Compound & Case & Theory & Remark & Result \\
\hline
OH-terminated m-HfO2(-111) (terminal OH: 2.3 nm⁻², bridging OH: 2.3 nm⁻²) & Hf atom (bonded to 4 N, and to O of the surface) of intact adsorbed Hf(NEt2)4, adsorbed at an areal density of 0.57/nm² & r²SCAN ΔSCF on r²SCAN+rVV10 geometries & its lab check passed, but had no case like this; its calibration, in a metal, may not carry over; at best metastable, as a reacted form is lower; less sure for a transition metal in a compound & Hf 4f7/2 binding energy (referenced to the vacuum level of the adsorbate-free surface, calibrated to one measured line) 19.90 eV \\
α-quartz SiO2(0001) with 9.7 × 10¹⁴ F atoms/cm² & etch step (*O)SiF3 + *Si-F → *O-*Si + SiF4(g) (SiF4 leaving, with a neighbour's F; once the site has reacted with 1 HF), simulation cell of 1.44 nm² & r²SCAN+rVV10 & one edge is a state of the slab's back & slab HOMO energy vs. vacuum before the reaction step -9.24 eV; energy of the lowest unoccupied state of the initial slab, referenced to vacuum -2.67 eV; vacuum-aligned highest occupied level of the product slab, free of gaseous products -9.01 eV \\